Simulation summary

[r2SCAN] Sn₅C₃Si₂ [Cm]: ΔE_f = 0.64 eV atom⁻¹
[r²SCAN+D4] CuAlSeTe [I212121]: ΔE_f = -0.55 eV atom⁻¹